At the r2SCAN meta-GGA level, the (100) surface of Ti2VPd8 (C2/m) (13.1 Å film) shows a vacuum work function of 3.63 eV.

At the DFT (PBEsol) level, vanadium substituting for hafnium (next to 6 S) in a sheet of Hf2SnS5Se (1 of 6 replaced) shows a total magnetic moment per cell of 1 μB and a largest atomic spin magnetic moment of 0.806 μB.

According to WC, V3WO8 (Immm, orthorhombic) (remark: doubtful: it includes the strain energy of another functional's geometry) has an E_f of -2.46 eV/atom.

At the DFT-LDA level, Hf substituting for Ni in Ni (Fm-3m) (1 in 27) (remark: doubtful: it includes the strain energy of another functional's geometry) shows a substitution energy E_sub of -1.46 eV.

At the DFT (PBEsol) level, the (100) surface plane of Nb6WPd (I4/mmm, tetragonal) (thickness t = 11.4 Å) shows a surface formation energy of 2.51 J/m^2.

According to r2SCAN meta-GGA, MgCo5Ga4 (P4/mmm) has an E_f of -0.11 eV/atom.

At the HSE06 hybrid DFT level, the (11-20) surface plane of CaSn2Te3 (P-3m1, trigonal) (thickness t = 6.7 Å) shows a nearest-neighbor distance averaged over all atoms of 2.964 Å, a film thickness t from the outermost nuclear positions of 4.586 Å and a minimum atomic pair distance r_min of 2.874 Å.

At the PET-OMat-S (machine-learned potential) level, Hf3ZrIr4Sb4 (P-42m, tetragonal) shows a mean atomic volume of 21.8 Å³/atom.

In the lab, bulk Ga (Cmce) shows a band gap of 0 eV (a metal, no gap). According to LDA+SOC, the (010) surface of Ga (Cmcm) (8.0 Å film) has a calculated band gap of 0.00 eV.

According to r2SCAN meta-GGA, P substituting for As (4-fold site) in Ca2MgRh4As3 (P-4m2) (1 in 12) has a substitution energy E_sub of -0.49 eV.

At the r2SCAN meta-GGA level, Ba2Y2SbAs (Cmcm, orthorhombic) shows a mean atomic volume of 34.0 Å³/atom.

At the DFT (PBEsol) level, the (001) surface plane of YCoGe2 (Cmcm, orthorhombic) (thickness t = 8.2 Å) shows a vacuum work function of 4.29 eV.

At the HSE06 hybrid DFT level, Tl2MnSnTe4 (I-42m, tetragonal) (remark: not the ground state) shows a largest atomic spin magnetic moment of 4.649 μB.

According to r2SCAN meta-GGA, SrPt2CuSi2 (P-3m1, trigonal) has an a of 4.159 Å, a cell length c of 7.271 Å, a mass density of 9.110 g/cm3, a nearest-neighbor distance averaged over all atoms of 2.614 Å and a minimum atomic pair distance r_min of 2.401 Å.

At the rVV10 level, a neutral W-on-Mo antisite (site 1 of 2) in WMoSe3Te (Pmm2) (24-atom cell, from the pure elements) shows an E_f of 0.39 eV.

According to DFT (PBEsol), the (001) surface plane of InGaTe3 (P21/c, monoclinic) (thickness t = 5.5 Å) has a surface formation energy of 0.19 J/m^2.

According to DFT (PBEsol), a neutral barium interstitial (Ba_i) in Cs2BaSn2Te4 (C2/m, monoclinic) (27-atom cell, chemical potentials of the pure elements) has an E_f of -0.37 eV.

According to r2SCAN meta-GGA, an atomically thin sheet of NiNb2S4Se2 has a vacuum work function of 5.50 eV.

According to DFT-LDA, Al3P2As (Pm) has a calculated largest spacing between adjacent energy levels near the Fermi level of 1.189 eV and a calculated energy gap between occupied and unoccupied states of 1.189 eV.

According to HSE06 hybrid DFT, Zr substituting for Ti in TiAuAl2 (P4/mmm) (25% Zr) has a density of states N(E) averaged over approximately EF ± 0.4 eV of 0.361 states/eV per atom.

According to r2SCAN meta-GGA, Ru substituting for Ni in LaNiO3 (R-3c) (12.5% Ru) (remark: doubtful) has a density of states N(E) averaged over approximately EF ± 0.4 eV of 0.130 states/eV per atom.

At the r2SCAN meta-GGA level, Sc6Zr3S2O (C2/m, monoclinic) shows a calculated band gap of 0.00 eV.

According to MACE-MPA-0 (machine-learned potential), manganese substituting for iron (Mn_Fe) (next to 3 Fe and 5 Si) in Fe11Si5 (Pm-3m, cubic) (1 of 22 replaced) has a substitution energy E_sub of 0.09 eV.

According to DFT (PBEsol), SnGe3Se2Te2 (Cm, monoclinic) has a calculated band gap of 0.28 eV.

At the PET-MAD-S 1.6 (machine-learned potential) level, WPd9Zn2 (P4/mmm) shows a bulk modulus B of 162 GPa.

At the r2SCAN+rVV10 level, a neutral calcium-on-iridium antisite defect (Ca_Ir) in CaIrCoSi2 (I-4m2, tetragonal) (calculated in a cell of 25 atoms) shows a density of states N(E) averaged over approximately EF ± 0.4 eV of 0.487 states/eV per atom.

According to r2SCAN+SOC, the (100) surface plane of AgAl (P4/mmm, tetragonal) (thickness t = 4.3 Å) has a density of states N(E) averaged over approximately EF ± 0.2 eV of 0.357 states/eV per atom.

At the DFT-LDA level, TiRu3Al2 (Cmmm, orthorhombic) (remark: doubtful: it includes the strain energy of another functional's geometry) shows an E_f of -0.71 eV/atom.

According to HSE06 hybrid DFT, Y5NiTe4 (I4/m, tetragonal) has a calculated band gap of 0.00 eV.

According to DFT (PBEsol), platinum substituting for indium (Pt_In) in cubic indium digermanate (1 of 8 replaced) has a substitution energy E_sub of 4.23 eV.

At the r2SCAN+SOC level, a neutral Hf vacancy in HfZrAu2Ge4 (P4mm) (32-atom cell, from the pure elements) (remark: doubtful: it includes the strain energy of another functional's geometry) shows an E_f of 2.95 eV.

At the HSE06 hybrid DFT level, W substituting for Sc in Sc2NbSi2 (P4/mbm) (1 in 12) shows a substitution energy E_sub of 1.01 eV.